First-principles data

Formula	Symmetry	Theory	Mean atomic volume [Å³ per atom]
Mo2WTaSi2Ge6	Imm2	PBEsol	14.7